Calculated properties

Calculations on a 2D slab of HfPt2Se3Te3 in Cm, monoclinic (2L) with EV93 yield an E_vac − E_CBM of 4.1 eV.
With r²SCAN, we obtain for a (100)-oriented surface of zinc antimonide ZnSb2 in P4_32_12, tetragonal (film 8.9 angstroms in thickness) an E_vac − E_CBM of 4.0 eV.
Calculations on a 2D slab of CaPb2O2Cl2 with r²SCAN yield an E_vac − E_CBM of 2.8 eV.
With HSE, we obtain for a Br_F center in a sheet of copper(III) fluoride (CuF3) (1-in-24 replacement) (remark: doubtful) an E_vac − E_CBM of 8.1 eV.
Calculations on the (100) NaNpCO5 surface in Pmn2_1, orthorhombic (film 4.9 angstroms in thickness) with GGA-PBEsol yield an E_vac − E_CBM of 3.1 eV.
With r²SCAN, we obtain for a sheet of ZrTeSe4 in P2/m (1 layer) an E_vac − E_CBM of 4.7 eV.
With GGA-PBEsol, we obtain for a (11-20)-oriented surface of magnesium sulfide MgS2 in R-3m, rhombohedral (film 9.8 angstroms in thickness) an E_vac − E_CBM of 3.9 eV.
With rSCAN, we obtain for the (10-10) Cs2Sb2Al2O7 surface in P-3m1, trigonal (film 9.9 angstroms in thickness) an E_vac − E_CBM of 2.6 eV.
Calculations on a (11-20)-oriented surface of rubidium chromium selenide RbCrSe2 in R-3m, rhombohedral (film 7.6 angstroms in thickness) with HISS yield an E_vac − E_CBM of 3.0 eV.
Calculations on the (11-20) surface of CsRbZn2P2 in P-3m1 (8.1 Å film) with HSE yield an E_vac − E_CBM of 1.7 eV.
Calculations on the (010) surface of CsBF4 in Pnma (8.7 Å film) with HSE yield an E_vac − E_CBM of 1.0 eV.
With HSE, we obtain for a sheet of Pt2S3Se an E_vac − E_CBM of 4.3 eV.
Calculations on the (100) surface of SrCaSb in I4/mmm (9.7 Å film) with GGA-PBEsol yield an E_vac − E_CBM of 2.6 eV.
With HSE, we obtain for the (110) surface of Ga2PSb in I-42d (8.2 Å film) an E_vac − E_CBM of 3.8 eV.
Calculations on a (001)-oriented surface of bismuth oxysulfide (Bi2O2S) in Pnnm, orthorhombic (film 7.6 angstroms in thickness) with r²SCAN yield an E_vac − E_CBM of 3.1 eV.
With PBEsol+D3(BJ), we obtain for the (100) surface of AgCl in P42/mnm (3.5 Å film) an E_vac − E_CBM of 3.8 eV. In the lab, AgCl (Fm-3m) shows an electron affinity of 3 eV.
With GGA-PBEsol, we obtain for a (11-20) slab of francium chromium selenide FrCrSe2 (approximately 8 Å thick, indexed in the ordered unit cell, with Cs on the outermost Fr sites) an E_vac − E_CBM of 2.9 eV.
With GGA-PBEsol, we obtain for the (100) surface of SrIn2I4 in C2/m (18.2 Å film) an E_vac − E_CBM of 3.3 eV.
With HSE, we obtain for a (100)-oriented surface of cobalt vanadium oxide CoVO4 in C2/m, monoclinic (film 16.6 angstroms in thickness) an E_vac − E_CBM of 6.6 eV.
With HSE, we obtain for a (100)-oriented surface of rubidium nickel oxide Rb3NiO2 in P4_2/mnm, tetragonal (film 6.2 angstroms in thickness) (remark: doubtful) an E_vac − E_CBM of 1.3 eV.
With HSE, we obtain for a (100)-oriented surface of sodium magnesium aluminum selenide NaMg2AlSe4 in I-42m, tetragonal (film 15.7 angstroms in thickness) an E_vac − E_CBM of 3.8 eV.
With GGA-PBEsol, we obtain for a (100)-oriented surface of sodium gallium iodide Na3GaI4 in I4/mmm, tetragonal (film 16.0 angstroms in thickness) an E_vac − E_CBM of 2.6 eV.
Calculations on a (110)-oriented surface of lithia (Li2O) in P4_2/mnm, tetragonal (film 9.1 angstroms in thickness) with r²SCAN yield an E_vac − E_CBM of 0.8 eV.
Calculations on a (100)-oriented surface of potassium lithium chromium oxide KLiCrO4 in I-4, tetragonal (film 8.3 angstroms in thickness) with r2SCAN+rVV10 yield an E_vac − E_CBM of 4.0 eV.
Calculations on the (11-20) surface of Ba2PI in R-3m (9.4 Å film) with vdW-DF-C09 yield an E_vac − E_CBM of 1.0 eV.
With HSE, we obtain for a (110)-oriented surface of mercury zinc telluride HgZnTe2 in I-42d, tetragonal (film 11.1 angstroms in thickness) an E_vac − E_CBM of 3.8 eV.
Calculations on the (11-20) surface of Rb2NaIrCl6 in P-3m1 (14.0 Å film) with rVV10 yield an E_vac − E_CBM of 3.6 eV.
Calculations on the (010) surface of InAlTe3 in Cc (19.3 Å film) with PBEsol+D3(BJ) yield an E_vac − E_CBM of 4.1 eV.
Calculations on a (11-20) slab of cesium potassium iodide Cs2KI3 (roughly 10 Å in thickness, a {110} face of the cubic parent, outermost cesium substituted with rubidium) with SG4 yield an E_vac − E_CBM of 1.6 eV.
Calculations on a Te_Cl center in a sheet of scandium oxychloride (ScOCl) (1-in-8 replacement) with GGA-PBEsol (remark: doubtful) yield an E_vac − E_CBM of 6.1 eV.
With r2SCAN-L, we obtain for a (010)-oriented surface of potassium sodium palladium sulfide KNaPdS2 in Cmc2_1, orthorhombic (film 22.0 angstroms in thickness) an E_vac − E_CBM of 3.2 eV.
Calculations on the (010) surface of SrAu2SiSe4 in I222 (11.6 Å film) with r²SCAN yield an E_vac − E_CBM of 3.7 eV.